Simulation summary

Within HISS, substitutional Ga on the As site near the interface of HfO2 on GaAs(110) (depth 3.1 Å into GaAs from interface 1 (top GaAs(110)/HfO2 interface), bonded to 4 Ga) (remark: one site in one model; shallow levels aren't counted; includes a wider rearrangement of the stack) is found to have an energetically favoured charge state with E_F at the top of the GaAs valence band of 2 e and a stable charge state at the CBM of GaAs of -2 e.
Within HISS, an As dangling bond (backed by two Ga) with O in place of the As near the interface of Al2O3 on As-terminated GaAs(001) (d = 0.7 Å into GaAs, interface 1: upper As-term. GaAs(001)/Al2O3) (remark: one site in one model; shallow levels aren't counted; the carrier is trapped on other atoms nearby) is found to have an energetically favoured charge state with E_F at the top of the GaAs valence band of 1 e and a stable charge state at the CBM of GaAs of 0.00 e.